Calculated properties

r²SCAN predicts that hexagonal B2 Ir3 Sc1 (P6/mmm, no. 191) has a density of 13.85 g/cm³, an energy above competing phases of 57 meV/atom, a cohesive energy of 6.98 eV/atom and a states at Fermi level of 0.15 per eV per atom. r²SCAN predicts that rhombohedral Mg1 O1 Sc2 (R-3m, no. 166) has a density of 3.13 g/cm³, an energy above competing phases of 60 meV/atom, a cohesive energy of 4.73 eV/atom and a states at Fermi level of 0.63 per eV per atom.